Simulation summary

AlV₃O₉ (C2/c)
functional: r2SCAN+rVV10
theoretical VBM–CBM gap: 2.74 eV

ordered Mg₀.₇₅Hg₀.₂₅Se (P4̄3m)
functional: r2SCAN+rVV10
κ_L along a at room temperature (BTE, r2SCAN): 3.09 W m-1 K-1
b-axis lattice thermal conductivity at room temperature from the Boltzmann transport equation with r2SCAN: 3.09 W m-1 K-1
phonon thermal conductivity along the c axis at room temperature from r2SCAN Boltzmann transport calculations: 3.09 W m-1 K-1
cutoff MFP giving half of the total lattice thermal conductivity at room temperature by the BTE with the r2SCAN meta-GGA: 18.3 nm
isotope-pure κ_ph at room temperature, averaged over directions (BTE, r2SCAN): 3.18 W m-1 K-1
relative weight of four-phonon processes in the scattering of heat-conducting phonons at room temperature (r2SCAN Boltzmann transport): 26.0 %